Ni$_3$Ge$_2$S$_2$ in #166 was studied in DFT (r2SCAN), where its reflectance at 450 nm equals 47 %, its reflectance at 550 nm equals 50 %, its reflectance at 633 nm equals 52 % and its reflectance at 650 nm equals 52 %.
Within hybrid DFT (HSE06), CaCu$_2$Si$_8$O$_{20}$ in #114 is found to have a calculated E$_g$ (direct) of 3.32 eV and a calculated SOC-corrected band gap of 3.31 eV.
CeNiSi in #109 was studied in DFT (r2SCAN), where its minimum nickel–silicon bond distance d$_{min}$ equals 2.31 angstrom and its minimum cerium–nickel bond distance d$_{min}$ equals 3.02 angstrom.
Ba$_2$Pt$_4$Zn$_3$Ga in #115 was studied in DFT (r2SCAN), where its Ba 5p orbital occupancy per atom equals 6.0, its centre of gravity of the occupied Ba 5p states with respect to the Fermi energy equals -13.32 eV, its Pt 5d orbital occupancy per atom equals 9.3, its centre of gravity of the occupied Pt 5d states with respect to the Fermi energy equals -3.11 eV, its Zn 3d orbital occupancy per atom equals 10 and its centre of gravity of the occupied Zn 3d states with respect to the Fermi energy equals -7.29 eV.
Within r2SCAN+rVV10, Ni$_5$IrTe$_{12}$ in #12 is found to have a density of electronic states at ε$_F$ of 0.46 per eV per atom.
Within DFT (r2SCAN), Ca$_2$Au$_3$Al$_4$Sn in #115 is found to have an imaginary part of the dielectric constant due to interband transitions at 3 eV of 13 and an imaginary part of the dielectric constant due to interband transitions at 5 eV of 4.6.
La$_2$Sn$_5$ in #65 was studied in DFT (r2SCAN), where its volume-normalized absorption cross section of a small nanosphere in water (400–700 nm) equals 15 μm²/μm³ and its volume-normalized absorption cross section of a small nanosphere in water (700–1350 nm) equals 3.7 μm²/μm³.
Sr$_3$Ag$_2$ in #148 was studied in DFT (r2SCAN), where its bulk elastic modulus equals 22 GPa.
Y5Rh4Sn in P4/mmm was studied in DFT (r2SCAN), where its bare plasma frequency ω$_{pl}$ equals 3.73 eV, its RMS Fermi velocity equals 5.43 ×10⁵ m/s, its resistivity–mean free path product (ρλ) equals 20.8 ×10⁻¹⁶ Ω m², its minimum plasma frequency equals 3.28 eV, its largest principal plasma frequency equals 3.93 eV and its ρλ along the most favorable axis equals 18.4 ×10⁻¹⁶ Ω m².
Ca$_2$Ni$_3$P$_4$ in #115 was studied in DFT (r2SCAN), where its imaginary part of the dielectric constant due to interband transitions at 3 eV equals 10 and its imaginary part of the dielectric constant due to interband transitions at 5 eV equals 7.7.
Within DFT (r2SCAN), Ca$_6$ZnGa in #139 is found to have an average partial charge on calcium by Bader partitioning of 0.71 e, an average partial charge on zinc by Bader partitioning of -1.94 e and an average partial charge on gallium by Bader partitioning of -2.31 e.
Within DFT (r2SCAN), ordered CaIn$_{0.75}$Ga$_{0.25}$ in #123 is found to have a Ga 4p orbital occupancy per atom of 2.7 and a centre of gravity of the occupied Ga 4p states with respect to the Fermi energy of -1.45 eV.
Mg$_2$MnNbO$_6$ in #1 was studied in r2SCAN+U, where its absolute value of the nuclear quadrupole coupling constant of niobium equals 71.1 MHz and its Nb NQR frequency ν$_{NQR}$ (highest line) equals 11.8 MHz.
Na$_2$CaUO$_4$ in #10 was studied in r2SCAN+U, where its effective hole mass parallel to b equals 2.9 m_0 and its hole effective mass along the c axis equals 26 m_0.
Within DFT (r2SCAN), Sr$_2$Ti$_6$O$_{11}$N$_2$ in #8 is found to have an energy separation between the two highest valence bands of 0.42 eV.
Within r2SCAN+rVV10 shifted to the HSE06 gap, Cs2MgZn2S4 in C2/m is found to have a direct absorption edge (α = 1 μm⁻¹) of 4.05 eV, a calculated optical absorption onset relative to E$_g$ of 0.09 eV, a direct absorption edge (α = 10 μm⁻¹) of 4.67 eV, an α$_{direct}$ at λ = 589 nm of 0.00 per μm and a photovoltaic efficiency limit of a 0.5 μm film from direct optical transitions of 0.0 %.